DFT results

We ran r2SCAN+rVV10 on Ta2CoS5 [Cmcm, #63] and found that its maximum sphere-projected spin moment is 1.39 Bohr magnetons.
We ran r2SCAN on K2LiFeH6 [P-3m1] and found that its maximum sphere-projected spin moment is 0.87 Bohr magnetons.
When SnNp3Cs3S8 [R-3m, #166] is calculated with r2SCAN+rVV10, the maximum sphere-projected spin moment is 3.44 Bohr magnetons.
When RbGdSe2 [R-3m] is calculated with r2SCAN+rVV10, the maximum sphere-projected spin moment is 6.99 Bohr magnetons.
When Co5CuO8 [R-3m, #166] is calculated with r2SCAN+U, the maximum sphere-projected spin moment is 2.42 Bohr magnetons.
When Mn2SiO3(OH)2·H2O [Pca21, #29] is calculated with r2SCAN+U+rVV10, the maximum sphere-projected spin moment is 4.21 Bohr magnetons, the mean spin splitting ⟨ΔEs⟩ of the filled bands (topmost 1 eV) is 0.008 eV, the average spin splitting within 1 eV above the conduction band minimum is 0.011 eV and the altermagnetic stabilisation energy, min E_other − min EAM is -0.1 meV per magnetic atom.
When IrSnCa2O6 [P21/c, #14] is calculated with r2SCAN, the maximum sphere-projected spin moment is 0.45 Bohr magnetons and the altermagnetic stabilisation energy, min E_other − min EAM is -7.4 meV per magnetic atom.
When Rh3CoLa2As4 [P-4m2, #115] is calculated with r2SCAN, the maximum sphere-projected spin moment is 1.59 Bohr magnetons.